Calculated properties

crystal  space group  functional  remark  result
ErSI  Pmmn  HSE06  4f levels left out  theoretical direct gap Eg^dir 3.39 eV
vanadium(III) oxyfluoride (VOF)  Pmn2₁  r2SCANh  -  magnetic moment 0.67 μB per atom
beta-thallium triborate  -  r2SCAN+rVV10  -  theoretical band-gap energy 4.43 eV
HfB₂O₅  I4₁/amd  DD-r2SCANH with spin-orbit coupling  -  theoretical band-gap energy 8.11 eV
KIF₅(HF₂)  Amm2  r²SCAN  -  ρ_calc 3.39 g/cm³; signed distance to the hull of all other phases (positive above) 52 meV atom⁻¹; atomization energy per atom 3.01 eV atom⁻¹
Ba2Zn2TiN4  P42/mcm  r2SCAN+rVV10  -  volume per atom 15.7 Å^3/atom
ScNb₂Si₂  I4/mmm  r²SCAN  -  magnetic moment 0.00 μB per atom
NaSn₂P₂  R-3m  rev-vdW-DF2  -  ρ_calc 4.43 g/cm³; signed distance to the hull of all other phases (positive above) -23 meV atom⁻¹; total density of states (TDOS) at EF 0.29 per eV per atom
NiMn2FeSe4  I-4  r²SCAN  -  volume per atom 22.6 Å^3/atom
RaThBr₆  C2/m  r2SCAN+rVV10  -  ρ_calc 5.75 g/cm³; signed distance to the hull of all other phases (positive above) 33 meV atom⁻¹; atomization energy per atom 4.26 eV atom⁻¹
Ag₃SbTe₃  Cc  r2SCAN+rVV10  -  ρ_calc 6.93 g/cm³; atomization energy per atom 2.89 eV atom⁻¹
CsCd₂Sb₂  I4/mmm  r2SCAN+rVV10  -  ΔEf -0.35 eV atom⁻¹